{"compound": "Si₁₁C₃", "space_group": "Cm, No. 8", "system": "neutral silicon monovacancy (VSi) (site 6 of 11), 42-atom cell, C-rich", "method": "PBEsol", "remark": "doubtful: a label or description may not fit the structure that was computed", "energy of formation [eV]": 0.57}
{"compound": "MoIr₆Rh", "space_group": "P6̄m2, No. 187", "system": "neutral iridium monovacancy (VIr) (site 2 of 2), 24-atom cell, from the pure elements", "method": "HSE06", "remark": "doubtful: it includes the strain energy of another functional's geometry", "energy of formation [eV]": 2.15}
{"compound": "UWB₄", "space_group": "Cmmm, No. 65", "system": "neutral uranium monovacancy (VU), 24-atom cell, from the pure elements", "method": "PBEsol", "energy of formation [eV]": 4.53}
{"compound": "LaSc₂Ga₂", "space_group": "I4/mmm, No. 139", "system": "neutral lanthanum monovacancy (VLa), 25-atom cell, from the pure elements", "method": "MACE-MPA-0 (machine-learned potential)", "energy of formation [eV]": 3.55}
{"compound": "Ag₄Cu₃", "space_group": "I4mm, No. 107", "system": "neutral silver monovacancy (VAg) (next to 8 Ag and 5 Cu), 35-atom cell, Ag-rich", "method": "HSE06", "remark": "doubtful: it includes the strain energy of another functional's geometry", "energy of formation [eV]": 0.82}
{"compound": "TaPt₂S₂Se₄", "space_group": "P3m1, No. 156", "system": "neutral tantalum-on-platinum antisite (TaPt) (next to 3 S and 3 Se), 36-atom cell, from the pure elements", "method": "LDA", "remark": "doubtful: it includes the strain energy of another functional's geometry", "energy of formation [eV]": -0.67}
{"compound": "melilite-type Sr₂MnSi₂O₇", "system": "neutral silicon-on-manganese antisite (SiMn), 48-atom cell, from the pure elements", "method": "HSE06", "remark": "doubtful: it includes the strain energy of another functional's geometry", "energy of formation [eV]": 3.38}
{"compound": "Nb₅Si₄", "space_group": "P6₃/mcm, No. 193", "system": "neutral niobium monovacancy (VNb) (7-fold site), 36-atom cell, Nb-rich", "method": "PBEsol", "energy of formation [eV]": 1.94}
{"compound": "MoNi9Ga2", "space_group": "P4/mmm", "system": "neutral Mo-on-Ga antisite, 48-atom cell, from the pure elements", "method": "BEEF-vdW", "remark": "doubtful: it includes the strain energy of another functional's geometry", "energy of formation [eV]": 1.66}
{"compound": "BaNi₃Zn₂", "space_group": "P6/mmm, No. 191", "system": "neutral nickel-on-zinc antisite (NiZn), 36-atom cell, from the pure elements", "method": "r2SCAN+rVV10", "energy of formation [eV]": 0.73}
{"compound": "Al₆P₃As₂Sb", "space_group": "Cm, No. 8", "system": "neutral arsenic-on-phosphorus antisite (AsP) (site 2 of 3), 72-atom cell, from the pure elements", "method": "PET-OMat-S (machine-learned potential)", "energy of formation [eV]": 0.20}
{"compound": "TaWS3Te", "space_group": "P1", "system": "neutral Te-on-Ta antisite (6-fold site), 24-atom cell, from the pure elements", "method": "PET-OMAD-S (machine-learned potential)", "remark": "doubtful: it includes the strain energy of another functional's geometry", "energy of formation [eV]": 5.99}
{"compound": "La6P3As2Bi", "space_group": "P-1", "system": "neutral As interstitial, 36-atom cell, from the pure elements", "method": "HSE06", "remark": "doubtful: it includes the strain energy of another functional's geometry", "energy of formation [eV]": 1.34}
{"compound": "VCuAl", "space_group": "I4mm, No. 107", "system": "neutral vanadium monovacancy (v_V), 27-atom cell, from the pure elements", "method": "HSE06", "remark": "doubtful: it includes the strain energy of another functional's geometry", "energy of formation [eV]": 1.55}
{"compound": "InSbSe₃", "system": "neutral selenium monovacancy (VSe) (next to 1 In and 2 Sb) in a sheet, 20-atom cell, from the pure elements", "method": "mBEEF", "remark": "doubtful: it includes the strain energy of another functional's geometry", "energy of formation [eV]": 1.56}
{"compound": "BaSr₂InO", "space_group": "P4/mmm, No. 123", "system": "neutral strontium monovacancy (VSr), 30-atom cell, from the pure elements", "method": "BLYP", "remark": "doubtful: it includes the strain energy of another functional's geometry", "energy of formation [eV]": 0.82}